## Si on Mo's site in a stack of amorphous Al2O3 between Mo(110) electrodes with 6.2 more O per nm², in the electrode's outer plane at interface 1, at a site bonded to 6 Mo + 3 O, 8.9×10¹³ per cm²
PBEsol results
remark: one site in one model; not checked against measurements
formation energy at the electrode's Fermi level (against Si and bcc Mo): -0.42 eV

## pristine Mo(110), Cl atom (bonded to 3 Mo of the surface; one of 3 alike) of the adsorbed product of the step TiCl2* → TiCl* + Cl* (earlier: TiCl4 dissociates at its bond to Cl, then the fragment gives Cl to the face), coverage 0.89 per nm²
r²SCAN ΔSCF on r²SCAN+rVV10 geometries results
remark: not checked against measurements; the product may have lower forms
Cl 2p3/2 XPS chemical shift referenced to Cl bonded to Ti in the free TiCl$_4$ molecule after addition of the adsorbate-free surface's work function: -2.04 eV
Cl 2p3/2 BE shift, initial-state part (adsorbate-free surface WF added, reference: Cl bonded to Ti in gas-phase TiCl$_4$): 0.60 eV
final-state contribution to the Cl 2p3/2 core-level shift relative to Cl bonded to Ti in gas-phase TiCl$_4$, with the work function of the adsorbate-free surface added: -2.64 eV

## gaseous ClF2, name: chlorine difluoride
PBE0-D3(BJ)//ωB97X-D3(BJ) results
remark: not checked against measurements
vertical ionization energy: 12.56 eV
adiabatic ionization potential: 10.91 eV
vertical electron affinity (VEA): 3.35 eV
AEA: 4.48 eV
anion vertical detachment energy: 5.00 eV

## a-InGaZnO$_4$ obtained at a quenching rate of 3 K ps⁻¹, In atom (bonded to 4 O; to 5 O without the defect; 3.23 Å from the defect) at an O vacancy (charge +2; the missing O was bonded to 1 In, 1 Ga and 1 Zn; nearest metals Zn at 2.3 Å, Zn at 2.8 Å, Ga at 3.0 Å, Ga at 3.0 Å and In at 3.2 Å)
r2SCAN results
remark: not checked against measurements; a learned potential made the glass; without the cell's charged background, about 0.2 eV higher per unit of positive charge; with the core hole its sign may differ
initial-state chemical shift of the In 1s binding energy from its mean in the defect-free film: 1.00 eV
initial-state In 1s core-level binding energy shift relative to the same atom in the defect-free structure: 0.57 eV

## a-InGaZnO (In:Ga:Zn = 2:1:2), O atom (bonded to 1 In, 1 Ga and 2 Zn at 1.85 to 2.19 Å), defect-free, quenched sample 4
HSE06 on r²SCAN geometries results
remark: such values missed their lab check; a learned potential made the glass
C_Q (e²qQ/h) of ¹⁷O: 2.79 MHz

## a-Al$_2$O$_3$ with an OH site density of 7.2 sites/nm², isopropoxodimethylaluminium adsorbed on a full inhibitor layer of acetic acid (bound by AcOH + OH* → C2H3O2* + H2O; 5.4 per nm²), 1.11 nm² cell
transition-state theory on r²SCAN+rVV10 results
remark: not checked against measurements; one patch of a glass that a learned potential made; the reference layer relaxed to a lower form; the slab has a lower form; with estimated vibrations
Arrhenius E$_{des}$ for intact molecular desorption at 250 °C: 1.44 eV
log10 of the desorption prefactor of the molecularly adsorbed species in s⁻¹ at 250 °C: 22.8
log10(k$_{des}$/s⁻¹) for molecular desorption at 150 °C: 5.6
log10(k$_{des}$/s⁻¹) for molecular desorption at 250 °C: 8.9
log10(k$_{des}$/s⁻¹) for molecular desorption at 350 °C: 11.1

## polar orthorhombic (Pca21) ZrO2 with Sc on 6.25% of the cation sites and compensating vacancies on 1.56% of the O sites, (111) film at +2% biaxial strain, one quasi-random Zr30Sc2O63 cell, lowest unconstrained path found for polarization reversal in 32 formula units
r2SCAN results
remark: not checked against measurements
switching barrier E$_b$: 11.9 meV per formula unit

## OH-terminated a-MoO$_3$ (4.1 OH/nm²) as a model for molybdenum native oxide, reaction O-[C3H9Si]* + Hf(NMe2)4 → O-Hf(NMe2)3* + [C3H9Si]NMe2 (Hf(NMe2)4 = tetrakis(dimethylamido)hafnium) at a full inhibitor layer of (dimethylamino)trimethylsilane (bound by SiMe3(NMe2) + H* → SiC3H9* + C2H7N; 2.7 per nm²), less one molecule per cell,, 1.46 nm² cell
r²SCAN+rVV10 results
remark: not checked against measurements; from a constrained structure, not a true saddle; its electronic state is in doubt; may be too low, as electrons probably enter the slab's coarsely sampled conduction band; one patch of a glass that a learned potential made
apparent activation energy relative to the separated reactants: 1.47 eV
activation barrier relative to the adsorbed state: 3.03 eV

## single Cu adatom on monolayer h-BN, unreacted with the surface
PBEsol results
remark: the same calculation in r2SCAN+rVV10 missed its lab check
binding energy relative to the free atom (positive = bound): 0.48 eV

## monoclinic Ga$_2$O$_3$, substitutional molybdenum impurity at the gallium site (MoGa), in its lowest form at each charge
HSE06 results
remark: the supercell may bias an open shell's anisotropy; not checked against measurements
defect level E(+2/+1) − E$_v$, hydrostatic strain with ΔV/V₀ = -1.5%: 2.073 eV
defect level E(+2/+1) − E$_v$, hydrostatic strain with ΔV/V₀ = +1.5%: 2.063 eV
(+2/+1) charge transition level above the VBM at -2% biaxial strain in the (001) plane: 2.101 eV
(+2/+1) charge transition level above the VBM at +2% biaxial strain in the (001) plane: 1.944 eV
ε(+2/+1) − E$_{VBM}$ under [100] uniaxial stress at -1% strain: 2.092 eV
ε(+2/+1) − E$_{VBM}$ under [100] uniaxial stress at +1% strain: 2.040 eV

## α-cristobalite SiO2(101) with 4.9 single silanols per nm², etch step (*O)SiF3 + CH3F(g) → *OCH3 + SiF4(g) (CH3F breaking the last Si-O back bond; once the site has reacted with 2 HF), 1.63 nm² cell
rev-vdW-DF2//r²SCAN+rVV10 results
remark: r2SCAN+rVV10 missed its lab check on barriers; a higher saddle may lie on the way; the saddle covers only a later part of the step; the saddle covers only part of the step
reverse barrier from the adsorbed products: 2.41 eV

## wurtzite ZnO with Mg on 16.7% of the cation sites, (0001) film at 0% biaxial strain, one quasi-random Zn40Mg8O48 cell, single domain
r2SCAN results
remark: not checked against measurements
piezoelectric coefficient e$_{33}$: 1.31 C/m2
piezoelectric coefficient e$_{31}$: -0.63 C/m2
piezoelectric coefficient e$_{15}$: -0.48 C/m2
effective piezoelectric stress coefficient e$_{31}$,f of a clamped film: -1.32 C/m2

## OH adsorbed on β-Si3N4(0001) with 6.0 OH and 6.0 NH per nm², coverage 0.67 per nm², intact
r²SCAN+rVV10 results
remark: a self-trapped state could be lower; the gap nearly closes, so it's sensitive to the cell and method; the surface is metastable, as it has a lower form; at best metastable, as a reacted form is lower in r2SCAN+rVV10
nonlocal dispersion contribution to the adsorption energy: -0.08 eV
zero-point vibrational energy difference upon adsorption: 0.15 eV
harmonic wavenumber of the highest-frequency adsorbate mode: 3824 1/cm

## monoclinic HfO$_2$ (P2$_1$/c, monoclinic), carbon–carbon complex (CO–CO), charge -1, spin 1/2, on the O site with 4 Hf at a mean 2.20 Å and the O site with 3 Hf at a mean 2.08 Å, about C1 symmetry, nucleus: Hf with 5 O at 2.03 to 2.21 Å and 2 C at 2.14 to 2.17 Å, 2.14 Å from the atom with the most spin
HSE06 results
remark: hardly checked against measurements for such a metal; the orbital term is left out, and may be large; the isotropic part lacks core polarization
hafnium-177 hyperfine interaction tensor eigenvalue closest to zero: -5.02 MHz
hafnium-177 hyperfine interaction tensor eigenvalue with the middle absolute value: -8.11 MHz
largest-magnitude principal value of the ¹⁷⁷Hf hyperfine tensor: -9.46 MHz

## gas-phase dissociation HMe-amd → Me-amd + H, parent molecule: N,N'-dimethylacetamidine
B2GP-PLYP-D3(BJ)//ωB97X-D3(BJ) results
remark: not checked against measurements
bond dissociation energy at 0 K: 4.06 eV

## interstitial F in non-crystalline In-Zn oxide of metal ratio In:Zn = 2:1, at a site where it rests at charge -1 as a fluoride ion, with F bonded to In at 2.13 Å, In at 2.23 Å, In at 2.44 Å, Fermi level at the conduction band minimum, against ½F2
HSE06 (relaxed in HSE06) results
remark: a learned potential made the glass; not checked against measurements; one site in one model
E$_f$ (q = -1): -2.94 eV

## gaseous TiCl2Br2⁺, doublet, cation of: dibromodichlorotitanium
ωB97X-D3(BJ) results
charge on the Ti atom from Hirshfeld population analysis (HPA): 0.50 e
Hirshfeld (stockholder) charge of each Cl atom: 0.03 e
Hirshfeld (stockholder) charge of each Br atom: 0.22 e
Hirshfeld spin population on the Ti atom: -0.02
spin population (Hirshfeld) of each chlorine atom: 0.01
spin population (Hirshfeld) of each bromine atom: 0.51

## a-InGaZnO (In:Ga:Zn = 4:2:3), In atom (bonded to 5 O; 3.22 Å from the defect) at interstitial H (charge -1; as a hydroxyl; nearest metals In at 2.6 Å, In at 2.7 Å, In at 3.0 Å, Zn at 3.0 Å and In at 3.2 Å)
r2SCAN results
remark: such values missed their lab check, which had only other elements; a learned potential made the glass; metals trap two of the electrons, and in HSE06 such forms are almost never as stable as charge +1
¹¹⁵In NMR quadrupolar coupling parameter C_Q: -169 MHz
quadrupolar asymmetry parameter η$_Q$: 0.69

## cleavage of the CF$_3$CO–F bond in gas-phase CF$_3$COF, parent molecule: trifluoroacetyl fluoride
PBE0-D3(BJ)//ωB97X-D3(BJ) results
remark: not checked against measurements
bond dissociation energy at 0 K: 5.03 eV

## gas-phase dissociative ionization e⁻ + AlMe2(vinyl) → AlMe(vinyl)⁺ + CH3 + 2 e⁻
r²SCAN-D4//ωB97X-D3(BJ) results
remark: not checked against measurements
0 K thermochemical limit for the reaction: 9.60 eV

## Al$_8$Mo$_3$ (C2/m, monoclinic)
r2SCAN results
remark: not checked against measurements; it has a gap in HSE06, so may be no metal
electron-phonon coupling constant λ: 0.0701
xx transport coupling constant λ$_{tr}$, with x parallel to a: 0.0578
λ$_{tr}$ along b (yy): 0.0577
zz transport e-ph coupling constant λ$_{tr}$: 0.0555
ω$_{ln}$ (log-averaged phonon frequency): 29.1 meV

## NiSi(111) slab with one W atom substituted at the Ni site 0.5 Å below its Ni/Si-terminated surface, axes b < a < c
rev-vdW-DF2 results
height of the tungsten atom over the uppermost atoms of the pristine surface: -0.41 angstrom
distance of W from the ideal lattice position: 0.19 angstrom
W–Si NN distance: 2.42 angstrom
W–Ni NN distance: 2.71 angstrom
net Bader charge of W: 0.17 e
maximum host-atom displacement Δr$_{max}$: 0.55 angstrom

## Al (Fm-3m, cubic), brittle cleavage on a (111) plane containing an interstitial hydrogen layer, 14.52 H per nm² or 1 per primitive cell of the plane, neutral cell, cut between atomic planes 2.30 Å apart
r2SCAN results
remark: the guests by themselves already part the crystal
decohesion energy without relaxation at a separation of 2.2 Å beyond the equilibrium interplanar spacing: 1.749 J m-2
unrelaxed cleavage energy at full separation: 1.929 J m-2

## bare Co(0001), reaction Hf(NO3)4 → HfN4O12* (with its ring open), 0.84 nm² cell
optB88-vdW//r²SCAN+rVV10 results
remark: r2SCAN+rVV10 missed its lab check on barriers; a lower path may exist; a lower, reacted state exists
activation barrier relative to the adsorbed state: -0.02 eV